Simulation summary

BaIrZn2In in P4/mmm, Mössbauer signal from 193Ir nuclei | r2SCAN meta-GGA | quadrupole splitting (Ir) 0.78 mm/s | field gradient Vzz (Ir) 5.07 ×10²¹ V/m² | field gradient's asymmetry (Ir) 0.00
Cr6Rh5Ir in Immm, Mössbauer signal from 193Ir nuclei | r2SCAN meta-GGA | quadrupole splitting (Ir) 0.91 mm/s | field gradient Vzz (Ir) 5.93 ×10²¹ V/m² | field gradient's asymmetry (Ir) 0.01